First-principles data

We ran DFT (PBEsol) on antisite disorder in Al3Nb (I4/mmm) (D022 structure, long-range order parameter 0.89, where 1 is ordered and 0 random) and found that its shortest distance from Nb to the nearest Nb is 2.77 Å, its shortest distance from Nb to the nearest Al is 2.67 Å and its shortest distance from Al to the nearest Al is 2.64 Å.